crystal  space group  system  theory  result
orthorhombic In₂GaAs₃  C222₁, No. 20  (110) surface, 11.3 Å thick  HSEsol  electron affinity 3.76 eV
rhombohedral MnIr₂Al₄  R3̄m, No. 166  (0001) surface, 13.4 Å thick  r²SCAN  work function 4.14 eV
NaRuPb2O6  P21/c  (001) surface, 12.1 Å film  r²SCAN  density of states within about 0.2 eV of the Fermi level 0.125 states/eV per atom; spin polarisation near the Fermi level -6.20 %; largest spin moment on one atom 1.197 μB
Cr2Rh  Fd-3m  Mn substituting for Cr, 1 in 16  MS0  substitution energy 0.07 eV
Heusler Co₂FeSi  -  substitutional Ni impurity at the Si site (Ni_Si), on 1 of 8 sublattice sites  r2SCAN+rVV10  substitution energy 1.53 eV
CdHgZn2S3Se  Cm  -  Stillinger-Weber (force field)  transverse speed of sound in a polycrystal 2.366 km/s; elastic Debye temperature 276.4 K
orthorhombic RhNi₃  Pmmn, No. 59  (100) surface, 8.2 Å thick  GAM  density of states within about 0.2 eV of the Fermi level 1.492 states/eV per atom; spin polarisation near the Fermi level -79.68 %; largest spin moment on one atom 1.082 μB
tetragonal La₄PS₃  I4/mmm, No. 139  -  GGA-PBEsol  density of states within about 0.4 eV of the Fermi level 0.476 states/eV per atom; shear modulus (Hill average) 46.42 GPa; Young's modulus (Hill average) 118.3 GPa; elastic constant C11 212.9 GPa; elastic constant C12 24.43 GPa; elastic constant C13 24.57 GPa